intermetallic NiCu3 (Pmmm, no. 47)
functional: r²SCAN
shear modulus: 64.4 GPa
Young's modulus: 173 GPa
Poisson ratio: 0.34
density: 9.30 g/cm³
hydrostatic bulk modulus: 180 GPa
universal anisotropy index: 1.9

nickel indium silicide Ni5InSi (P4/mmm, no. 123)
functional: r²SCAN
shear modulus: 63.5 GPa
Young's modulus: 170 GPa
Poisson ratio: 0.34
density: 8.35 g/cm³
hydrostatic bulk modulus: 179 GPa
universal anisotropy index: 0.60

intermetallic Ca5Pd2Ga (I4/mcm, no. 140)
functional: r²SCAN
shear modulus: 19.9 GPa
Young's modulus: 50.9 GPa
Poisson ratio: 0.28
density: 3.70 g/cm³
hydrostatic bulk modulus: 38.7 GPa
universal anisotropy index: 0.51

LiAuSn (P63/mmc)
functional: r²SCAN
shear modulus: 17.5 GPa
Young's modulus: 48.5 GPa
Poisson ratio: 0.38
density: 9.24 g/cm³
hydrostatic bulk modulus: 68.1 GPa
universal anisotropy index: 2.8

scandium selenide Sc2Se3 (P21/m, no. 11)
functional: r²SCAN+rVV10
shear modulus: 27.9 GPa
Young's modulus: 70.1 GPa
Poisson ratio: 0.26
density: 4.47 g/cm³
hydrostatic bulk modulus: 47.0 GPa
universal anisotropy index: 0.57
measured: Sc2Se3 (Sc2S3 type, orthorhombic, Fddd): density = 4.55 g/cm³ (298 K)

SrHo2O4 (Pnma)
functional: r²SCAN
shear modulus: 72.0 GPa
Young's modulus: 182 GPa
Poisson ratio: 0.26
density: 7.95 g/cm³
hydrostatic bulk modulus: 124 GPa
universal anisotropy index: 0.18

intermetallic Ni9GaAl2 (P4/mmm, no. 123)
functional: r²SCAN
shear modulus: 98.1 GPa
Young's modulus: 253 GPa
Poisson ratio: 0.29
density: 8.20 g/cm³
hydrostatic bulk modulus: 203 GPa
universal anisotropy index: 1.3

cobalt iron silicide Co2FeSi (P4/mmm, no. 123)
functional: r²SCAN
shear modulus: 102 GPa
Young's modulus: 263 GPa
Poisson ratio: 0.29
density: 7.62 g/cm³
hydrostatic bulk modulus: 208 GPa
universal anisotropy index: 0.82